{"formula": "vacancy-ordered double perovskite Cs2PbCl6", "sg": "Fm-3m", "case": "(111) surface, 12.5 Å film", "xc": "DFT-PBE", "mean distance to the nearest neighbour [Å]": 2.830, "distance between the film's outermost nuclei [Å]": 9.207, "shortest distance between two atoms [Å]": 2.562}
{"formula": "Pb₅S₃SeTe", "sg": "R3m", "case": "(112̄0) facet, d_slab = 6.4 Å", "xc": "DFT (LDA)", "remark": "doubtful: it includes the strain energy of another functional's geometry", "surface energy [J/m2]": 0.6}